Calculated properties

## In$_3$GaSe$_4$ (P3m1), under biaxial strain of +2% in the (0001) plane, other dimensions fixed
PET-OMAD-S+D3(BJ) (machine-learned potential) results
energy difference ΔE with respect to the unstrained lattice: 6.115 meV per atom
half-trace of the in-plane stress tensor (compression negative): 1.773 GPa

## Zr$_3$TiO$_8$ (C222), -0.75% isotropic strain within the (100) plane
PBE+U results
remark: doubtful: it includes the strain energy of another functional's geometry
energy difference ΔE with respect to the unstrained lattice: 3.386 meV per atom

## NaHZnSiO4 (P212121), +2.25% biaxial strain in the (100) plane, other dimensions held
PBEsol results
energy difference ΔE with respect to the unstrained lattice: 5.426 meV per atom
half-trace of the in-plane stress tensor (compression negative): 3.653 GPa

## Pb$_2$SSe (R$\bar{3}$m), +1.5% isotropic strain within the (0001) plane
TPSS results
energy difference ΔE with respect to the unstrained lattice: 2.779 meV per atom
half-trace of the in-plane stress tensor (compression negative): 1.053 GPa

## brookite TiO$_2$, under biaxial strain of +2.4% in the (001) plane, other dimensions fixed
MACE-MPA-0 (machine-learned potential) results
energy difference ΔE with respect to the unstrained lattice: 16.42 meV per atom
half-trace of the in-plane stress tensor (compression negative): 9.336 GPa

## Fe4AsPCl2 (P4mm), +3% biaxial strain in the (001) plane, other dimensions held
PBE+D3(BJ) results
remark: doubtful
energy difference ΔE with respect to the unstrained lattice: 14.40 meV per atom

## Sc2InN3 (I4/mmm), +0.75% uniaxial strain along [110]
PBEsol results
energy difference ΔE with respect to the unstrained lattice: 0.521 meV per atom
tension-positive uniaxial stress: 2.206 GPa

## TiNbAlC (P-6m2), +1% biaxial strain in the (0001) plane
PET-MAD-S 1.6 (machine-learned potential) results
energy difference ΔE with respect to the unstrained lattice: 2.554 meV per atom
half-trace of the in-plane stress tensor (compression negative): 2.910 GPa

## In2GaAlO6 (R3), +2.4% biaxial strain in the (0001) plane
SevenNet-0 (machine-learned potential) results
energy difference ΔE with respect to the unstrained lattice: 14.19 meV per atom
half-trace of the in-plane stress tensor (compression negative): 8.280 GPa

## Hf$_2$Ti$_2$S$_4$TeSe$_3$, 2D sheet, +1.5% uniaxial strain along the shortest lattice vector
r2SCAN results
energy difference ΔE with respect to the unstrained lattice: 1.668 meV per atom
σ$_{2D}$ (uniaxial, tensile positive): 1.006 N/m

## Al2PSb (R3m), -3% uniaxial strain along [0001]
PET-MAD-S 1.6+D3(BJ) (machine-learned potential) results
energy difference ΔE with respect to the unstrained lattice: 7.963 meV per atom
tension-positive uniaxial stress: -3.447 GPa

## S (P3121), +2.25% biaxial strain in the (0001) plane
PET-OMAD-S+D3(BJ) (machine-learned potential) results
remark: doubtful: it relaxed to a cell whose proportions differ from the given one's by over 8%
energy difference ΔE with respect to the unstrained lattice: 1.749 meV per atom
half-trace of the in-plane stress tensor (compression negative): 0.452 GPa

## In4AsPSb2 (Pm), +1% uniaxial strain along [100]
PBE results
energy difference ΔE with respect to the unstrained lattice: 0.407 meV per atom
tension-positive uniaxial stress: 0.415 GPa

## Sn$_2$SeTe (P4/mmm), +0.75% isotropic strain within the (100) plane
PBEsol results
energy difference ΔE with respect to the unstrained lattice: 0.967 meV per atom
half-trace of the in-plane stress tensor (compression negative): 0.726 GPa

## cubic K2SiF6 (Fm-3m), +3% biaxial strain in the (001) plane
LDA results
energy difference ΔE with respect to the unstrained lattice: 4.191 meV per atom
half-trace of the in-plane stress tensor (compression negative): 1.688 GPa

## PdAgCu$_2$ (P4/mmm), -0.75% isotropic strain within the (001) plane
SevenNet-0 (machine-learned potential) results
energy difference ΔE with respect to the unstrained lattice: 0.361 meV per atom
half-trace of the in-plane stress tensor (compression negative): -0.553 GPa